Calculated properties

amorphous InGaZnO₄ (a-InGaZnO₄), Zn atom (neighbours O at 1.95, 2.00, 2.00 and 2.08 Å; nearest metal In at 2.97 Å; 2.24 Å from the defect) at an O vacancy (charge +1; the missing O was bonded to 2 In, 1 Ga and 1 Zn; nearest metals Zn at 2.2 Å, In at 2.3 Å, In at 2.3 Å, Ga at 2.5 Å and Zn at 3.3 Å) | LAK on r2SCAN geometries (remark: a learned potential made the glass; the structure isn't a minimum in HSE06; it may ionize in a larger cell; this form is never the stable one in HSE06) | integrated s spin density within the atom's PAW sphere 0.005 electrons | α minus β p-electron population in the atom's PAW sphere 0.007 electrons | d-orbital spin population in the atom's PAW sphere 0.013 electrons